the reaction Al(N(CH3)2)3* → Al(N(CH3)2)2* + N(CH3)2* on Al/Ni-terminated NiAl(110) precovered with 2.4 Me-amd per nm² (1.64 nm² cell, Me-amd: N,N'-dimethylacetamidinate) was studied in harmonic transition-state theory on rev-vdW-DF2 (remark: this method missed its lab check on clean surfaces' barriers; the saddle has no imaginary mode on a rigid slab; may be too fast, as any rise to the separated fragments isn't counted), where its log10 of the forward rate constant in s⁻¹ (200 °C) equals 3.1, its log10 of the forward rate constant in s⁻¹ (300 °C) equals 4.8 and its log10 of the forward rate constant in s⁻¹ (400 °C) equals 6.0.
the reaction chd* → cyclo[CH2CHCHCHCHCH]* + H* on Rh(100) (chd: 1,3-cyclohexadiene) was studied in harmonic transition-state theory on RPBE//rev-vdW-DF2, where its log10 of the forward rate constant in s⁻¹ (200 °C) equals 10.9, its log10 of the forward rate constant in s⁻¹ (300 °C) equals 11.3, its log10 of the forward rate constant in s⁻¹ (400 °C) equals 11.6, its log10 of the backward rate constant in s⁻¹ (300 °C, per site at unit coverages) equals 5.8 and its log10 of the reaction probability per collision from the gas (300 °C) equals 0.0.
Within harmonic transition-state theory on r2SCAN+rVV10//rev-vdW-DF2, the reaction Al(acac)Cl2* → Al(acac)Cl* + Cl* on Al-terminated Ni2Al3(10-11) (acac: acetylacetonate) (remark: the same calculation in rev-vdW-DF2 missed its lab check on barriers) is found to have a log10 of the forward rate constant in s⁻¹ (200 °C) of 11.0, a log10 of the forward rate constant in s⁻¹ (300 °C) of 11.3, a log10 of the forward rate constant in s⁻¹ (400 °C) of 11.5, a log10 of the backward rate constant in s⁻¹ (300 °C, per site at unit coverages) of 9.6 and a log10 of the reaction probability per collision from the gas (300 °C) of 0.0.
SiH3Cl* → SiH2Cl* + H* on Si-terminated TaSi2(10-12) with 11.8 Si/nm² preadsorbed (1.53 nm² cell) was studied in harmonic transition-state theory on rev-vdW-DF2 (remark: this method missed its lab check on clean surfaces' barriers), where its log10 of the forward rate constant in s⁻¹ (200 °C) equals 6.8, its log10 of the forward rate constant in s⁻¹ (300 °C) equals 7.7, its log10 of the forward rate constant in s⁻¹ (400 °C) equals 8.3, its log10 of the backward rate constant in s⁻¹ (300 °C, per site at unit coverages) equals -0.9 and its log10 of the reaction probability per collision from the gas (300 °C) equals -4.1.
Within harmonic transition-state theory on rev-vdW-DF2, the reaction Al(iPr-amd)(CH3)2* → Al(CH3)2* + iPr-amd* on Co(0001) (iPr-amd: N,N'-diisopropylacetamidinate) (remark: this method missed its lab check on barriers; the barrier may be far too high, as the path may not begin at the reactant's lowest pose; only an estimate, as no saddle converged) is found to have a log10 of the forward rate constant in s⁻¹ (200 °C) of -0.4, a log10 of the forward rate constant in s⁻¹ (300 °C) of 1.4, a log10 of the forward rate constant in s⁻¹ (400 °C) of 2.7, a log10 of the backward rate constant in s⁻¹ (300 °C, per site at unit coverages) of 0.6 and a log10 of the reaction probability per collision from the gas (300 °C) of -7.9.
the reaction cyclo[C(CH3)(SiI3)CHCHCHCH]* → (MeCp)* + SiI3* on Si-terminated ZrSi2(021) (axes c < a < b) was studied in harmonic transition-state theory on r2SCAN+rVV10//rev-vdW-DF2 (remark: the same calculation in rev-vdW-DF2 missed its lab check on barriers), where its log10 of the forward rate constant in s⁻¹ (200 °C) equals 0.9, its log10 of the forward rate constant in s⁻¹ (300 °C) equals 3.2, its log10 of the forward rate constant in s⁻¹ (400 °C) equals 4.9, its log10 of the backward rate constant in s⁻¹ (300 °C, per site at unit coverages) equals -9.6 and its log10 of the reaction probability per collision from the gas (300 °C) equals -4.5.
Within harmonic transition-state theory on r2SCAN+rVV10//rev-vdW-DF2, the dissociation of adsorbed AlH(CH3)2 into adsorbed Al(CH3)2 and H on the Cl-covered, Al-terminated RuAl(100) surface (5.6 Cl nm⁻²) (1.07 nm² cell) (remark: the same calculation in rev-vdW-DF2 missed its lab check on clean surfaces' barriers; the barrier may be too high, as the path starts above the reactants' lowest state; the search may have missed a lower arrangement of the layer) is found to have a log10 of the forward rate constant in s⁻¹ (200 °C) of 2.5, a log10 of the forward rate constant in s⁻¹ (300 °C) of 4.4, a log10 of the forward rate constant in s⁻¹ (400 °C) of 5.8, a log10 of the backward rate constant in s⁻¹ (300 °C, per site at unit coverages) of 2.2 and a log10 of the reaction probability per collision from the gas (300 °C, if the layer doesn't block it) of 0.0.
Within harmonic transition-state theory on rev-vdW-DF2, the reaction CH2CHCH* → C2H2* + CH2* on Co/Si-terminated CoSi2(110) (remark: this method missed its lab check on barriers) is found to have a log10 of the forward rate constant in s⁻¹ (200 °C) of 0.6, a log10 of the forward rate constant in s⁻¹ (300 °C) of 2.8, a log10 of the forward rate constant in s⁻¹ (400 °C) of 4.3 and a log10 of the backward rate constant in s⁻¹ (300 °C, per site at unit coverages) of 2.2.